Simulation summary

Substitutional Si on the Ga site (Si_Ga) in CsGaSe2 (C2/c, monoclinic) (1 out of 8) was studied in hybrid DFT (HSE06), where its calculated width of the largest electronic gap close to E_F equals 2.897 eV and its calculated energy gap between occupied and unoccupied states equals 0.000 eV. Within DFT (r2SCAN), neutral interstitial F (F_i) in F6GaNa3 (R-3, rhombohedral) (supercell of 30 atoms) is found to have a total magnetic moment per cell of 1 μ_B and a largest atomic spin magnetic moment of 0.616 μ_B. Na6Np2O7N (Cmmm) (close pair) was studied in MS-B86bl (remark: doubtful: it includes the strain energy of another functional's geometry), where its defect pairing energy (negative when pairing is favourable) equals -0.021 eV. A neutral P vacancy (site 1 of 3) in Al2PAs (C2) (36-atom cell) was studied in TASK, where its total magnetic moment per cell equals 0.991 μ_B and its largest atomic spin magnetic moment equals 0.060 μ_B. Cu2Sb3 (R-3c) was studied in SevenNet-0 (machine-learned potential), where its atomic volume equals 21.8 Å^3/atom. Within DFT (PBEsol), Cs3RbCd4O2Se4 (P1) is found to have an electron effective mass of 0.20 m_e. Within PET-OMat-S (machine-learned potential), AuCoFe2N (P4/mmm, tetragonal) is found to have an enthalpy of mixing ΔH_mix from the Pm-3m end members Co3AuN and Fe3AuN of -14.02 meV atom⁻¹. Within hybrid DFT (HSE06), the (110) FePt4Zn surface (P4/mmm, tetragonal) (7.7 Å thick film) is found to have a density of states within about 0.2 eV of the Fermi energy of 0.358 states/eV per atom and a spin polarization near E_F of -2.04 %.